DFT results

compound & method & remark & separation work [J/m2] \\
\hline
NbPd$_{3}$(112) [I4/mmm]/HfS$_{3}$(001) [P2$_{1}$/m] junction & r²SCAN+rVV10 & this method failed a lab check: work of separation & 1.57 \\
Cu(111) [Fm$\bar{3}$m]/LiTaO$_{3}$(11$\bar{2}$0) [R3c] junction & r²SCAN+rVV10 & this method failed a lab check: work of separation & 0.96 \\